Computed values

Rh3Sc2Zn [No. 164] by r2SCAN, with independent particles => k_film(193 nm) 2.25, real part of the film's complex refractive index at 193 nm 1.19
pyrite-type Bi2Pt [No. 205] by r2SCAN, with independent particles => k_film(193 nm) 1.98, real part of the film's complex refractive index at 193 nm 1.01
SbSe3Te [No. 11] by r2SCAN+rVV10, with independent particles => k_film(193 nm) 1.36, real part of the film's complex refractive index at 193 nm 1.20
InMn2Pd4Sb [No. 166] by r2SCAN, with independent particles => k_film(193 nm) 1.65, real part of the film's complex refractive index at 193 nm 1.71, thickness for OD 3 at 193 nm 65 nm
ordered Ta2.5Nb2.5Mo [No. 12] by r2SCAN, with independent particles => k_film(193 nm) 3.07, real part of the film's complex refractive index at 193 nm 1.06, thickness for OD 3 at 193 nm 36 nm
Ag2As2Ba [No. 139] by r2SCAN, with independent particles => k_film(193 nm) 1.78, real part of the film's complex refractive index at 193 nm 1.43
CoPd3Sc4 [No. 123] by r2SCAN, with independent particles => k_film(193 nm) 2.30, real part of the film's complex refractive index at 193 nm 1.32, thickness for OD 3 at 193 nm 48 nm
CsCl-type MgTb by r2SCAN, with independent particles => k_film(193 nm) 2.08, real part of the film's complex refractive index at 193 nm 1.12
1T-Se2Ti [No. 164] by r2SCAN+D4, with independent particles => k_film(193 nm) 1.59, real part of the film's complex refractive index at 193 nm 1.02
wurtzite-derived N2SiZn by r2SCAN with the gap of HSE06, with independent particles => k_film(193 nm) 0.22, real part of the film's complex refractive index at 193 nm 2.75
F6KOs [No. 148] by r2SCAN with the gap of HSE06, with independent particles => k_film(193 nm) 0.33, real part of the film's complex refractive index at 193 nm 2.44
IrMn2 [No. 65] by r2SCAN, with independent particles => k_film(193 nm) 2.10, real part of the film's complex refractive index at 193 nm 1.08, thickness for OD 3 at 193 nm 53 nm
calcite-type BO3V by r2SCAN+U with the gap of HSE06, with independent particles => k_film(193 nm) 0.45, real part of the film's complex refractive index at 193 nm 2.11
Be4Pr3Si4 [No. 71] by r2SCAN, with independent particles => k_film(193 nm) 2.35, real part of the film's complex refractive index at 193 nm 1.39, thickness for OD 3 at 193 nm 47 nm
In4S [No. 87] by r2SCAN+rVV10, with independent particles => k_film(193 nm) 1.94, real part of the film's complex refractive index at 193 nm 0.58
Ba2CuLiN2 [No. 136] by r2SCAN+rVV10, with independent particles => k_film(193 nm) 1.20, real part of the film's complex refractive index at 193 nm 1.62
AgAs2Nd [No. 129] by r2SCAN, with independent particles => k_film(193 nm) 2.02, real part of the film's complex refractive index at 193 nm 1.49, thickness for OD 3 at 193 nm 54 nm
GeO8Ti3 [No. 21] by r2SCAN with the gap of HSE06, with independent particles => k_film(193 nm) 1.14, real part of the film's complex refractive index at 193 nm 2.10
Co3Ga4Mn [No. 123] by r2SCAN, with independent particles => k_film(193 nm) 2.72, real part of the film's complex refractive index at 193 nm 2.56, thickness for OD 3 at 193 nm 37 nm
BaMg2Cu [Cmcm] by r2SCAN, with independent particles => k_film(193 nm) 1.23, real part of the film's complex refractive index at 193 nm 0.61, thickness for OD 3 at 193 nm 94 nm
ZnPo [F-43m] by r2SCAN with the gap of HSE06, with independent particles => k_film(193 nm) 2.27, real part of the film's complex refractive index at 193 nm 1.71
La4O [No. 221] by r2SCAN+rVV10, with independent particles => k_film(193 nm) 1.27, real part of the film's complex refractive index at 193 nm 0.80, thickness for OD 3 at 193 nm 90 nm
AgVS2 [P63/mmc] by r2SCAN, with independent particles => k_film(193 nm) 1.77, real part of the film's complex refractive index at 193 nm 1.19
BeGe2N4Zn [No. 82] by r2SCAN with the gap of HSE06, with independent particles => k_film(193 nm) 0.49, real part of the film's complex refractive index at 193 nm 2.74
Cs5K4Au [I4/mmm] by r2SCAN, with independent particles => k_film(193 nm) 0.25, real part of the film's complex refractive index at 193 nm 0.91
Co2Fe8Ga [No. 12] by r2SCAN, with independent particles => k_film(193 nm) 1.48, real part of the film's complex refractive index at 193 nm 1.30, thickness for OD 3 at 193 nm 75 nm
Sc4AgZn3 [R-3m] by r2SCAN, with independent particles => k_film(193 nm) 2.55, real part of the film's complex refractive index at 193 nm 1.32, thickness for OD 3 at 193 nm 43 nm
InSbSn2 [No. 122] by r2SCAN+rVV10, with independent particles => k_film(193 nm) 1.96, real part of the film's complex refractive index at 193 nm 0.73, thickness for OD 3 at 193 nm 59 nm
Ag2Au4Sr [No. 139] by r2SCAN, with independent particles => k_film(193 nm) 1.30, real part of the film's complex refractive index at 193 nm 1.24
Mg2ZnAl3 [R-3m] by r2SCAN, with independent particles => k_film(193 nm) 1.97, real part of the film's complex refractive index at 193 nm 0.22, thickness for OD 3 at 193 nm 62 nm
V8O [P-1] by r2SCAN+rVV10, with independent particles => k_film(193 nm) 2.38, real part of the film's complex refractive index at 193 nm 0.85
Bi2Cd2K [No. 129] by r2SCAN+rVV10, with independent particles => k_film(193 nm) 1.86, real part of the film's complex refractive index at 193 nm 0.64